Simulation summary

| crystal | symmetry | case | functional | remark | result |
|---|---|---|---|---|---|
| Fe3CoSi4 | R3 | - | DFT-r2SCAN | - | energy of formation -0.3 eV per atom |
| Mg3ScAlN4 | P2_1/c | - | DFT-r2SCAN | - | volume 12 Å³ per atom |
| NbCr2C2 | P-3m1 | (01-12) surface | DFT-r2SCAN | - | surface energy 1.9 J/m² |
| BaYAgTe3 | Cmcm | - | an optimally tuned hybrid (PBE-based, with a spin-orbit correction) | - | calculated excess of the least direct gap over the band gap, by the optimally tuned hybrid 0.39 eV |
| Cu2Cd3O5 | P2_1/c | - | r2SCAN+U | - | volume 12 Å³ per atom |
| KCrSb | P4/nmm | - | r2SCAN+rVV10 | - | bulk modulus 28 GPa |
| Mn2CoB | C2/m | - | DFT-r2SCAN | - | net moment 0.0 μB per atom |
| ScMnSi | P-62m | (30-31) facet | DFT-r2SCAN | - | surface energy 1.8 J/m² |
| LiCdBi | Pnma | start: HSE06 | G0W0@HSE06 with spin-orbit coupling | - | margin of the class by G0W0 0.46 eV; inversion energy by G0W0 (negative if inverted) -0.46 eV; lasting inversion energy by G0W0 -0.46 eV |
| CeClF | P42/mmc | - | r2SCAN+U | - | energy of formation -2.9 eV per atom |
| sodium tetratungstate | C2/m | no spin | DFT-r2SCAN | - | volume 13 Å³ per atom |
| TiTa2Mn | F-43m | - | DFT-r2SCAN | - | largest atomic moment 3.18 μB; magnetisation 0.00 T; size of the spin polarisation at Fermi level 0.00 %; lead of parallel spins over the best other order -145 meV per magnetic atom |
| Ti2ON2 | P1 | O-on-N antisite (O_N) | a hydrogen-like model (on r2SCAN's band mass) | a hydrogen-like estimate | defect's donor level, below the conduction-band bottom 0.00 eV; defect's deepest level, from the nearer band edge 0.00 eV |
| Cs2AuBi | P21/m | (011) surface | DFT-r2SCAN | - | surface energy 0.2 J/m² |
| molybdenum oxide dibromide | C2/c | - | HSE06+D3 | - | volume 25 Å³ per atom |
| MgGeSb2 | I-42d | - | r2SCAN+rVV10 | - | density 4.55 g/cm³; energy above competing phases 94 meV/atom; cohesive energy 2.98 eV/atom |